Simulation summary

Calculations on YSc2In2N5 in #12 with DFT (LDA) yield a calculated bandgap of 1.32 eV.

With WC, we obtain for Au2NiSn in P4/mmm a N(E) within ~0.2 eV of EF of 0.635 states/eV per atom and a Fermi-surface average of vF of 5.166 10⁵ m/s.

Calculations on HgZn4SSe4 in #160 with DFT-PBEsol yield a Hill-averaged shear modulus GH of 25.15 GPa, a VRH Young's modulus of 66.60 GPa, a C11 of 99.65 GPa, a C12 of 43.39 GPa and a C13 of 41.02 GPa.

Calculations on YCrF6 in Fm-3m with DFT (LDA) yield an enthalpy of formation of -3.51 eV atom⁻¹.

Calculations on TaAg2In in #99 (on the lattice of ZrAg2In) with DFT (LDA) yield a calculated bandgap of 0.00 eV.

Calculations on InGaAl2P4 in #82 with hybrid DFT (HSE06) yield an enthalpy of formation of -0.57 eV atom⁻¹.

Calculations on Ba2ScO3 in #71 (+1.5% uniaxial strain along [001]) with r2SCAN+SOC yield a calculated bandgap of 0.00 eV.

With DFT (r2SCAN), we obtain for Pd3Al in R-3m a N(E) within ~0.4 eV of EF of 0.694 states/eV per atom and a highest Gamma-point phonon wavenumber of the calculated cell of 245.3 cm⁻¹.